crystal & space group & system & method & remark & result & measured \\
\hline
B1 HfN(001) slab & - & film thickness 9.0 Å & DFT-r2SCAN & - & work function 2.17 eV & HfN (Fm-3m): work function = 3.7 eV \\
SrAlSi(11-20) slab & P-6m2 & film thickness 10.6 Å & WC & - & work function 3.62 eV & - \\
CuAgBr$_2$(11-20) slab & R3m & film thickness 8.1 Å & DFT-PBEsol & - & ionization energy 5.43 eV & - \\
MgZnF4 & Cmmm & under -2% of biaxial strain in the (001) plane ({001} on the underlying tetragonal axes) & HSE06@PBE & - & calculated widest gap near the Fermi level 7.266 eV; calculated gap between filled and empty levels 7.266 eV & - \\
LiCuPb(11-20) slab & P6$_3$/mmc & film thickness 7.0 Å & DFT-r2SCAN & - & work function 4.13 eV & - \\
Heusler NbRu$_2$Al(110) slab & - & film thickness 6.4 Å & vdW-DF-cx & doubtful: it includes the strain energy of another functional's geometry & surface energy 3.02 J/m² & - \\
InGaN$_2$ & P3m1 & - & PBEsol+D3 & - & calculated gap between filled and empty levels 0.204 eV & - \\
ZnTe & - & As on the Te site (AsTe), sublattice concentration 1/16 & DFT-PBEsol & - & lattice constant a 6.031 Å; mean distance from the doped site to its 4 nearest neighbours 2.395 Å; change in volume per atom -1.711 % & - \\
GeCSi$_6$ & Cm & - & DFT-r2SCAN & - & density of states within about 0.4 eV of the Fermi level 0.046 states/eV per atom; energy of mixing from GeSi3 and CSi3 in the C2/m structure -9.383 meV/atom & - \\
PdNi & R-3m & (10-10) surface, 5.4 Å film & DFT-PBE & - & density of states within about 0.2 eV of the Fermi level 1.685 states/eV per atom; spin polarisation near the Fermi level -75.73 %; largest spin moment on one atom 0.917 μB & - \\
Zr$_2$Au$_3$In$_3$ & P-4m2 & - & DFT-PBE & - & volume 20.5 Å³ per atom & - \\
ScTaO$_4$ & I-4m2 & Cl on the O site (ClO) (next to 1 Sc and 2 Ta), sublattice concentration 1/20 & revPBE & doubtful: it includes the strain energy of another functional's geometry & substitution energy 3.66 eV & - \\